First-principles data

- two-atom system of uncharged Ne and Ba in free space, lowest electronic state found, relative to the separate atoms: scalar-relativistic MP2 (remark: not checked against measurements) pair interaction energy at an interatomic distance of 2 Å 2.415 eV, pair interaction energy at an interatomic distance of 2.2 Å 1.186 eV, pair interaction energy at an interatomic distance of 2.4 Å 0.626 eV, pair interaction energy at an interatomic distance of 2.6 Å 0.372 eV, pair interaction energy at an interatomic distance of 2.8 Å 0.248 eV, pair interaction energy at an interatomic distance of 3 Å 0.178 eV
- two-atom system of uncharged Ar and Mn in free space, lowest electronic state found, relative to the separate atoms: scalar-relativistic Hartree-Fock (remark: not checked against measurements) pair interaction energy at an interatomic distance of 1.1 Å 56.47 eV, pair interaction energy at an interatomic distance of 1.2 Å 40.27 eV, pair interaction energy at an interatomic distance of 1.3 Å 28.60 eV, pair interaction energy at an interatomic distance of 1.4 Å 20.45 eV, pair interaction energy at an interatomic distance of 1.5 Å 14.70 eV, pair interaction energy at an interatomic distance of 1.6 Å 10.60 eV
- two-atom system of uncharged Zn and Ge in free space, lowest electronic state found, relative to the separate atoms: scalar-relativistic PBE0 (remark: not checked against measurements) pair interaction energy at an interatomic distance of 1.2 Å 39.48 eV, pair interaction energy at an interatomic distance of 1.3 Å 25.13 eV, pair interaction energy at an interatomic distance of 1.4 Å 16.03 eV, pair interaction energy at an interatomic distance of 1.5 Å 10.12 eV, pair interaction energy at an interatomic distance of 1.6 Å 6.218 eV, pair interaction energy at an interatomic distance of 1.8 Å 1.912 eV
- an isolated pair of neutral Cd and Te atoms, lowest electronic state found, relative to the separate atoms: scalar-relativistic ωB97M-V (remark: not checked against measurements) pair interaction energy at an interatomic distance of 0.8 Å 707.4 eV, pair interaction energy at an interatomic distance of 0.9 Å 452.8 eV, pair interaction energy at an interatomic distance of 1 Å 288.0 eV, pair interaction energy at an interatomic distance of 1.1 Å 182.7 eV, pair interaction energy at an interatomic distance of 1.2 Å 116.6 eV, pair interaction energy at an interatomic distance of 1.3 Å 75.07 eV
- two-atom system of uncharged Al and Pt in free space, lowest electronic state found, relative to the separate atoms: scalar-relativistic MP2 (remark: not checked against measurements) pair interaction energy at an interatomic distance of 0.6 Å 815.3 eV, pair interaction energy at an interatomic distance of 0.7 Å 481.6 eV, pair interaction energy at an interatomic distance of 0.8 Å 296.4 eV
- two-atom system of uncharged Y and Os in free space, lowest electronic state found, relative to the separate atoms: scalar-relativistic MP2 (remark: not checked against measurements; lacks spin-orbit coupling, which matters here) pair interaction energy at an interatomic distance of 1.1 Å 135.3 eV, pair interaction energy at an interatomic distance of 1.2 Å 81.21 eV, pair interaction energy at an interatomic distance of 1.3 Å 47.46 eV, pair interaction energy at an interatomic distance of 1.4 Å 26.23 eV
- two-atom system of uncharged Ge and Pt in free space, lowest electronic state found, relative to the separate atoms: scalar-relativistic Hartree-Fock (remark: not checked against measurements) pair interaction energy at an interatomic distance of 0.8 Å 511.4 eV, pair interaction energy at an interatomic distance of 0.9 Å 314.8 eV
- two-atom system of uncharged Kr and Pt in free space, lowest electronic state found, relative to the separate atoms: scalar-relativistic r2SCAN (remark: not checked against measurements) pair interaction energy at an interatomic distance of 0.35 Å 9567.5 eV, pair interaction energy at an interatomic distance of 0.4 Å 6591.0 eV, pair interaction energy at an interatomic distance of 0.45 Å 4646.5 eV, pair interaction energy at an interatomic distance of 0.5 Å 3302.3 eV, pair interaction energy at an interatomic distance of 0.6 Å 1749.6 eV, pair interaction energy at an interatomic distance of 0.7 Å 1005.4 eV
- an isolated pair of neutral B and Ni atoms, lowest electronic state found, relative to the separate atoms: scalar-relativistic PBE0 (remark: not checked against measurements) pair interaction energy at an interatomic distance of 1.4 Å -1.774 eV
- two-atom system of uncharged Rh and Ir in free space, lowest electronic state found, relative to the separate atoms: scalar-relativistic ωB97M-V (remark: not checked against measurements; lacks spin-orbit coupling, which matters here) pair interaction energy at an interatomic distance of 1.1 Å 147.5 eV, pair interaction energy at an interatomic distance of 1.2 Å 89.06 eV, pair interaction energy at an interatomic distance of 1.3 Å 53.26 eV, pair interaction energy at an interatomic distance of 1.4 Å 31.50 eV, pair interaction energy at an interatomic distance of 1.5 Å 18.05 eV, pair interaction energy at an interatomic distance of 1.6 Å 9.656 eV
- two-atom system of uncharged Si and Ru in free space, lowest electronic state found, relative to the separate atoms: scalar-relativistic r2SCAN (remark: not checked against measurements) pair interaction energy at an interatomic distance of 0.5 Å 1157.5 eV, pair interaction energy at an interatomic distance of 0.6 Å 659.5 eV, pair interaction energy at an interatomic distance of 0.7 Å 400.8 eV, pair interaction energy at an interatomic distance of 0.8 Å 251.5 eV, pair interaction energy at an interatomic distance of 0.9 Å 157.9 eV, pair interaction energy at an interatomic distance of 1 Å 97.36 eV
- two-atom system of uncharged N and Mg in free space, lowest electronic state found, relative to the separate atoms: scalar-relativistic LDA (remark: not checked against measurements) pair interaction energy at an interatomic distance of 0.3 Å 912.6 eV, pair interaction energy at an interatomic distance of 0.35 Å 636.4 eV, pair interaction energy at an interatomic distance of 0.4 Å 451.1 eV, pair interaction energy at an interatomic distance of 0.45 Å 324.6 eV, pair interaction energy at an interatomic distance of 0.5 Å 237.2 eV, pair interaction energy at an interatomic distance of 0.6 Å 132.9 eV
- two-atom system of uncharged Sr and Sn in free space, lowest electronic state found, relative to the separate atoms: scalar-relativistic CCSD(T) (remark: not checked against measurements) pair interaction energy at an interatomic distance of 2.6 Å -0.043 eV, pair interaction energy at an interatomic distance of 2.8 Å -0.740 eV
- two-atom system of uncharged Ge and Lu in free space, lowest electronic state found, relative to the separate atoms: scalar-relativistic MP2 (remark: not checked against measurements) pair interaction energy at an interatomic distance of 1 Å 172.6 eV, pair interaction energy at an interatomic distance of 1.1 Å 109.3 eV, pair interaction energy at an interatomic distance of 1.2 Å 69.40 eV, pair interaction energy at an interatomic distance of 1.3 Å 44.21 eV, pair interaction energy at an interatomic distance of 1.4 Å 28.18 eV, pair interaction energy at an interatomic distance of 1.5 Å 17.88 eV
- two-atom system of uncharged N and Ag in free space, lowest electronic state found, relative to the separate atoms: scalar-relativistic PBE0 (remark: not checked against measurements) pair interaction energy at an interatomic distance of 1.6 Å 0.801 eV, pair interaction energy at an interatomic distance of 1.8 Å -0.762 eV, pair interaction energy at an interatomic distance of 2 Å -1.156 eV
- two-atom system of uncharged Ca and Mo in free space, lowest electronic state found, relative to the separate atoms: scalar-relativistic PBE0 (remark: not checked against measurements) pair interaction energy at an interatomic distance of 2 Å 1.958 eV, pair interaction energy at an interatomic distance of 2.2 Å 0.981 eV, pair interaction energy at an interatomic distance of 2.4 Å 0.507 eV, pair interaction energy at an interatomic distance of 2.6 Å 0.057 eV, pair interaction energy at an interatomic distance of 2.8 Å -0.330 eV
- two-atom system of uncharged K and Os in free space, lowest electronic state found, relative to the separate atoms: scalar-relativistic r2SCAN (remark: not checked against measurements) pair interaction energy at an interatomic distance of 0.3 Å 8283.4 eV, pair interaction energy at an interatomic distance of 0.35 Å 5544.4 eV, pair interaction energy at an interatomic distance of 0.4 Å 3820.5 eV, pair interaction energy at an interatomic distance of 0.45 Å 2685.1 eV, pair interaction energy at an interatomic distance of 0.5 Å 1932.8 eV, pair interaction energy at an interatomic distance of 0.6 Å 1071.8 eV
- two-atom system of uncharged Ne and Sr in free space, lowest electronic state found, relative to the separate atoms: scalar-relativistic MP2 (remark: not checked against measurements) pair interaction energy at an interatomic distance of 1.1 Å 47.39 eV, pair interaction energy at an interatomic distance of 1.2 Å 32.87 eV, pair interaction energy at an interatomic distance of 1.3 Å 22.74 eV, pair interaction energy at an interatomic distance of 1.4 Å 15.60 eV, pair interaction energy at an interatomic distance of 1.5 Å 10.62 eV, pair interaction energy at an interatomic distance of 1.6 Å 7.184 eV
- single gas-phase pair of neutral Cd atoms, lowest electronic state found, relative to the separate atoms: scalar-relativistic MP2 (remark: not checked against measurements) pair interaction energy at an interatomic distance of 1.8 Å 9.485 eV, pair interaction energy at an interatomic distance of 2 Å 4.178 eV, pair interaction energy at an interatomic distance of 2.2 Å 1.825 eV, pair interaction energy at an interatomic distance of 2.4 Å 0.767 eV, pair interaction energy at an interatomic distance of 2.6 Å 0.287 eV, pair interaction energy at an interatomic distance of 2.8 Å 0.069 eV
- two-atom system of uncharged Ar and Tl in free space, lowest electronic state found, relative to the separate atoms: scalar-relativistic Hartree-Fock (remark: not checked against measurements; lacks spin-orbit coupling, which matters here) pair interaction energy at an interatomic distance of 1 Å 175.9 eV, pair interaction energy at an interatomic distance of 1.1 Å 118.9 eV, pair interaction energy at an interatomic distance of 1.2 Å 81.96 eV, pair interaction energy at an interatomic distance of 1.3 Å 57.16 eV, pair interaction energy at an interatomic distance of 1.4 Å 40.17 eV, pair interaction energy at an interatomic distance of 1.5 Å 28.39 eV
- two-atom system of uncharged In and Tl in free space, lowest electronic state found, relative to the separate atoms: scalar-relativistic PBE0 (remark: not checked against measurements; lacks spin-orbit coupling, which matters here) pair interaction energy at an interatomic distance of 1.2 Å 144.5 eV, pair interaction energy at an interatomic distance of 1.3 Å 94.00 eV, pair interaction energy at an interatomic distance of 1.4 Å 61.02 eV, pair interaction energy at an interatomic distance of 1.5 Å 39.70 eV, pair interaction energy at an interatomic distance of 1.6 Å 25.81 eV, pair interaction energy at an interatomic distance of 1.8 Å 10.64 eV
- two-atom system of uncharged Ne and Ir in free space, lowest electronic state found, relative to the separate atoms: scalar-relativistic MP2 (remark: not checked against measurements) pair interaction energy at an interatomic distance of 0.7 Å 352.6 eV, pair interaction energy at an interatomic distance of 0.8 Å 213.0 eV
- two-atom system of uncharged Ti and Hf in free space, lowest electronic state found, relative to the separate atoms: scalar-relativistic CCSD(T) (remark: not checked against measurements; lacks spin-orbit coupling, which matters here; less sure, as one determinant describes the pair poorly) pair interaction energy at an interatomic distance of 1.8 Å 0.748 eV
- two-atom system of uncharged P and Zr in free space, lowest electronic state found, relative to the separate atoms: scalar-relativistic MP2 (remark: not checked against measurements) pair interaction energy at an interatomic distance of 0.25 Å 6737.7 eV, pair interaction energy at an interatomic distance of 0.3 Å 4395.9 eV, pair interaction energy at an interatomic distance of 0.35 Å 3037.1 eV, pair interaction energy at an interatomic distance of 0.4 Å 2192.7 eV, pair interaction energy at an interatomic distance of 0.45 Å 1598.1 eV, pair interaction energy at an interatomic distance of 0.5 Å 1163.5 eV
- an isolated pair of neutral He and B atoms, lowest electronic state found, relative to the separate atoms: scalar-relativistic LDA (remark: not checked against measurements) pair interaction energy at an interatomic distance of 0.6 Å 23.26 eV, pair interaction energy at an interatomic distance of 0.7 Å 13.19 eV, pair interaction energy at an interatomic distance of 0.8 Å 7.864 eV, pair interaction energy at an interatomic distance of 0.9 Å 5.053 eV, pair interaction energy at an interatomic distance of 1 Å 3.345 eV, pair interaction energy at an interatomic distance of 1.1 Å 2.333 eV
- two-atom system of uncharged F and As in free space, lowest electronic state found, relative to the separate atoms: scalar-relativistic r2SCAN (remark: not checked against measurements) pair interaction energy at an interatomic distance of 0.15 Å 9933.3 eV, pair interaction energy at an interatomic distance of 0.2 Å 5701.6 eV, pair interaction energy at an interatomic distance of 0.25 Å 3655.2 eV, pair interaction energy at an interatomic distance of 0.3 Å 2418.7 eV, pair interaction energy at an interatomic distance of 0.35 Å 1636.1 eV, pair interaction energy at an interatomic distance of 0.4 Å 1140.0 eV
- two-atom system of uncharged P and Sr in free space, lowest electronic state found, relative to the separate atoms: scalar-relativistic MP2 (remark: not checked against measurements; less sure, as one determinant describes the pair poorly) pair interaction energy at an interatomic distance of 2.4 Å -0.429 eV
- an isolated pair of neutral Cd and Xe atoms, lowest electronic state found, relative to the separate atoms: scalar-relativistic LDA (remark: not checked against measurements) pair interaction energy at an interatomic distance of 0.35 Å 9428.9 eV, pair interaction energy at an interatomic distance of 0.4 Å 6576.2 eV, pair interaction energy at an interatomic distance of 0.45 Å 4767.1 eV, pair interaction energy at an interatomic distance of 0.5 Å 3531.2 eV, pair interaction energy at an interatomic distance of 0.6 Å 1994.8 eV, pair interaction energy at an interatomic distance of 0.7 Å 1166.7 eV
- two-atom system of uncharged Be and Na in free space, lowest electronic state found, relative to the separate atoms: scalar-relativistic r2SCAN (remark: not checked against measurements) pair interaction energy at an interatomic distance of 1.2 Å 8.579 eV, pair interaction energy at an interatomic distance of 1.3 Å 6.678 eV, pair interaction energy at an interatomic distance of 1.4 Å 5.255 eV, pair interaction energy at an interatomic distance of 1.5 Å 4.130 eV, pair interaction energy at an interatomic distance of 1.6 Å 3.219 eV, pair interaction energy at an interatomic distance of 1.8 Å 1.875 eV
- two-atom system of uncharged Al and Co in free space, lowest electronic state found, relative to the separate atoms: scalar-relativistic PBE0 (remark: not checked against measurements) pair interaction energy at an interatomic distance of 0.45 Å 950.1 eV, pair interaction energy at an interatomic distance of 0.5 Å 699.8 eV, pair interaction energy at an interatomic distance of 0.6 Å 403.4 eV, pair interaction energy at an interatomic distance of 0.7 Å 245.5 eV, pair interaction energy at an interatomic distance of 0.8 Å 147.9 eV, pair interaction energy at an interatomic distance of 0.9 Å 88.16 eV
- two-atom system of uncharged Ar and K in free space, lowest electronic state found, relative to the separate atoms: scalar-relativistic Hartree-Fock (remark: not checked against measurements) pair interaction energy at an interatomic distance of 1 Å 100.4 eV, pair interaction energy at an interatomic distance of 1.1 Å 71.75 eV, pair interaction energy at an interatomic distance of 1.2 Å 53.22 eV, pair interaction energy at an interatomic distance of 1.3 Å 40.61 eV, pair interaction energy at an interatomic distance of 1.4 Å 30.59 eV, pair interaction energy at an interatomic distance of 1.5 Å 22.66 eV
- two-atom system of uncharged S and Xe in free space, lowest electronic state found, relative to the separate atoms: scalar-relativistic Hartree-Fock (remark: not checked against measurements) pair interaction energy at an interatomic distance of 0.6 Å 939.9 eV, pair interaction energy at an interatomic distance of 0.7 Å 570.2 eV, pair interaction energy at an interatomic distance of 0.8 Å 363.8 eV, pair interaction energy at an interatomic distance of 0.9 Å 245.4 eV, pair interaction energy at an interatomic distance of 1 Å 169.8 eV, pair interaction energy at an interatomic distance of 1.1 Å 118.2 eV